DFT results

[hybrid DFT (HSE06)] Ba2LaRuO6 (R-3, #148), Se-for-Ru substitution (Se_Ru), 1-in-4 replacement (remark: not the ground state): net spin magnetic moment per cell = 4 μ_B, maximum local spin moment = 1.046 μ_B
[DFT (r2SCAN)] RbKNaSb (F-43m), Bi substituting for Sb, 1 in 8: substitutional energy = 0.20 eV
[r2SCAN+SOC] TiVMo2N4 (P3m1, #156): electronic density of states near the Fermi level (within about 0.2 eV) = 0.510 states/eV per atom
[MACE-MPA-0+D3(BJ) (machine-learned potential)] Ga6PAs4Sb (Pmm2, #25), Si-for-As substitution (Si_As) (site 3 of 4), 1-in-8 replacement: substitutional energy = 1.08 eV
[DFT-PBEsol] RuCoNi (Pmm2, #25), (0 1 0) facet, t_film = 12.5 Å: electronic density of states near the Fermi level (within about 0.2 eV) = 1.427 states/eV per atom, spin polarisation in the vicinity of the Fermi level = -28.89 %, maximum local spin moment = 1.619 μ_B
[HSE12s] ordered Mg0.125Zn0.875O (C2/m, #12), Ni-for-Zn substitution (Ni_Zn) (site 1 of 4), 1-in-21 replacement: calculated widest DOS gap near the Fermi level EF = 3.495 eV, calculated HOMO-LUMO energy gap ΔEHL = 3.495 eV, net spin magnetic moment per cell = 2 μ_B, maximum local spin moment = 1.765 μ_B
[PET-OMat-S (machine-learned potential)] MoIrAl (Imma, #74) (remark: without LO-TO splitting): ω_max(Γ) = 376 1/cm
[vdW-DF] LuPtAl (Pnma), Hf substituting for Lu, 1 in 8 (remark: doubtful: it includes the strain energy of another functional's geometry): substitutional energy = 0.69 eV
[DFT (r2SCAN)] ordered Cd0.25Zn0.75O (Pmn21, #31), Br-for-O substitution (Br_O) (site 1 of 3), 1-in-16 replacement: a = 6.753 angstrom, unit-cell edge length b = 5.883 angstrom, cell length c = 5.417 angstrom, average nearest-neighbor distance at the 4-coordinate dopant site = 2.593 angstrom, change in average atomic volume = 5.197 %
[MACE-MPA-0 (machine-learned potential)] PdNiP (P4/nmm, #129) (remark: without LO-TO splitting): ω_max(Γ) = 414 1/cm
[hybrid DFT (HSE06)] BaSrLaFeO6 (F-43m, #216) (remark: not the ground state): crystal density = 5.951 g/cc, mean nearest-neighbour distance = 2.120 angstrom, a = 8.318 angstrom, mean nearest-neighbour (NN) distance of barium for a coordination number of 12 = 2.949 angstrom, mean nearest-neighbour (NN) distance of strontium for a coordination number of 12 = 2.949 angstrom
[DFT (r2SCAN)] Nb2Ru3In (P4/mmm): a = 3.185 angstrom, cell length c = 9.475 angstrom
[PET-MAD-S 1.6 (machine-learned potential)] ordered Y2Ga0.5Sc0.5N3 (C2/m, #12): average volume per atom = 13.4 Å^3/atom
[GAM] SrNiCuSi (P-6m2, #187), (11-20) facet, t_film = 4.0 Å: workfunction = 3.20 eV
[DFT-PBEsol] Au2InSn3 (P-6m2, #187), Zn-for-Sn substitution (Zn_Sn) (site 4 of 4), 1-in-18 replacement (remark: doubtful): substitutional energy = 0.50 eV
[DFT (r2SCAN)] Ti2C (R-3m): a = 3.079 angstrom, cell length c = 14.46 angstrom
[DFT (r2SCAN)] CsSrSbBr6 (P312, #149): average volume per atom = 44.5 Å^3/atom
[mTASK] InSiS3 (C2/m, #12), two-dimensional structure, 2-layer stack: electron band mass = 0.67 m_0
[r2SCAN+D3(BJ)-ATM+SOC] SrIr2In9 (P6/mmm, #191), neutral In-on-Ir antisite (In_Ir), 36 atoms per supercell, pure elements as reference (remark: doubtful: it includes the strain energy of another functional's geometry): ΔEf = 2.32 eV
[DFT (LDA)] NiCu4Al2 (R3m), (11-20) surface, 4.0 Å film (remark: doubtful: it includes the strain energy of another functional's geometry): E_surf = 2.18 J m-2
[LDA (VWN)] TiTe (Pnma, #62), Br-for-Te substitution (Br_Te), 1-in-16 replacement: electronic density of states near the Fermi level (within about 0.4 eV) = 0.787 states/eV per atom
[HSEsol] CoAu2Zn5 (I4/mmm, #139): calculated band gap = 0.00 eV
[DFT (r2SCAN)] rhombohedral BaBiO3, Lu-for-Ba substitution (Lu_Ba), 1-in-6 replacement: electronic density of states near the Fermi level (within about 0.4 eV) = 0.100 states/eV per atom
[HSE12s] Pd3Se4 (I41/amd), Cl substituting for Se, 1 in 16: electronic density of states near the Fermi level (within about 0.4 eV) = 0.361 states/eV per atom
[DFT (r2SCAN)] ordered CdS0.75Se0.25 (C2/m, #12), Br-for-S substitution (Br_S) (site 2 of 2), 1-in-12 replacement: substitutional energy = -0.20 eV
[DFT (r2SCAN)] NbRuGe (P-6m2), neutral Ru-on-Ge antisite, 36-atom cell: average outward breathing displacement of the defect's nearest neighbours = 0.052 angstrom, maximum atomic displacement in the host lattice = 0.277 angstrom
[DFT (r2SCAN)] Co3Si, (100)-cut slab, ≈8-Å-thick layer: calculated band gap = 0.00 eV
[DFT-PBEsol] FePd2Ni5 (I4/mmm, #139): average volume per atom = 11.6 Å^3/atom
[hybrid DFT (HSE06)] ordered InBiSSe0.5Te1.5 (Imm2, #44): electronic density of states near the Fermi level (within about 0.4 eV) = 0.310 states/eV per atom
[DFT (LDA)] Fe2Ir5Ni2 (C2/m, #12), (1 0 0) facet, t_film = 10.5 Å (remark: not the ground state): electronic density of states near the Fermi level (within about 0.2 eV) = 1.581 states/eV per atom, spin polarisation in the vicinity of the Fermi level = -1.01 %, maximum local spin moment = 2.861 μ_B
[HSE12] MgHg2SSe2 (Cmc21, #36), (1 0 0) facet, t_film = 12.7 Å: calculated min. direct gap = 2.287 eV
[DFT (r2SCAN)] Co4Cu5 (I4/mmm): net magnetic moment μ = 0.82 Bohr magnetons per atom